Computed values

rev-vdW-DF2 gives splitting of CH$_{2}$NH$_{2}$* into CH$_{2}$* + NH$_{2}$* on the mixed cobalt/silicon-terminated CoSi$_{2}$(110) surface a C-N bond length in the transition state (breaking bond) of 2.12 Å, an absolute value of the transition-state imaginary frequency, frozen slab of 477 1/cm, a net charge on the adsorbate at the saddle point (Bader partitioning) of -1.11 e and a ZPVE correction to the forward barrier height of -0.13 eV.